Crystal	Space group	Method	Remark	ΔE_mix vs. R-3 SnPt₂Se₆ and R-3 SnTi₂Se₆ [meV/atom]
SnTiPtSe6	R3	rev-vdW-DF2	doubtful: the cell and its end members may not have kept one structure	45.83